Calculated properties

[r2SCAN] orthorhombic AuNi8Pt8Sc4Zn3 in #42: mean separation ⟨d⟩ between zinc and its 16 closest neighbors = 2.965 Å